Simulation summary

When As4Co3CuTa in P21/m, monoclinic is calculated with r2SCAN+rVV10, the atomic volume is 14.0 Å³ per atom.
We ran r2SCAN+rVV10 on InAlHfO5 in P-1 and found that its atomic volume is 12.4 Å³ per atom.
We ran r²SCAN on BaRh2S6Si in P1, triclinic and found that its atomic volume is 21.6 Å³ per atom.
When RbNdTa2O6 in P1 is calculated with r²SCAN, the atomic volume is 16.9 Å³ per atom.